RuRhPt₂Al₄ (P4mm)
functional: optB86b-vdW
DOS near EF (about ±0.2 eV): 0.289 states/eV per atom